Computed values

At the GGA-PBEsol level, LiMgYAg intermetallic [I-4m2] (3 + 3 superlattice) shows a formation energy of -0.10 eV per atom.

According to SevenNet-0 (machine-learned potential), Sr2CaMgPb2 intermetallic [P2_1/c] (2 + 2 superlattice) has a formation energy of -0.52 eV per atom.

According to LAK, TaAl2 [Pnma] (remark: doubtful: it includes the strain energy of another functional's geometry) has a formation energy of -0.32 eV per atom.

At the GGA-PBEsol level, Ni4BC [P-3m1] (2 + 2 superlattice) shows a formation energy of 0.04 eV per atom.